When an O atom (neighbours Zn at 1.97 Å (which has 5 O), In at 2.20 Å (6 O), In at 2.27 Å (4 O), In at 2.28 Å (5 O); 3.11 Å from the defect) at an O vacancy holding one H (charge 0; as H on metal; the missing O was bonded to 2 In and 2 Zn; nearest metals Zn at 1.9 Å, In at 2.0 Å, In at 2.0 Å, Zn at 2.3 Å and Zn at 3.1 Å) in amorphous In-Ga-Zn-O (In:Ga:Zn = 5:1:6) is calculated with HSE06 on r2SCAN geometries (remark: a learned potential made the glass; it may ionize in a larger cell; this form is never the stable one in HSE06), the net s spin on the atom (in its PAW sphere) is 0.009 electrons and the net p spin on the atom (in its PAW sphere) is 0.090 electrons. When an O atom (neighbours Ga at 1.84 Å (which has 4 O), In at 2.17 Å (6 O), In at 2.19 Å (3 O); 2.91 Å from the defect) at an O vacancy holding one H (charge 0; as H on metal; the missing O was bonded to 2 In and 1 Zn; nearest metals In at 2.1 Å, Zn at 2.2 Å, In at 2.4 Å, Ga at 3.1 Å and Ga at 3.8 Å) in amorphous InGaZnO₄ with a low mass density of 4.75 g cm⁻³ is calculated with r2SCAN (remark: a learned potential made the glass; it may ionize in a larger cell; this form is never the stable one in HSE06), the net s spin on the atom (in its PAW sphere) is 0.013 electrons and the net p spin on the atom (in its PAW sphere) is 0.040 electrons.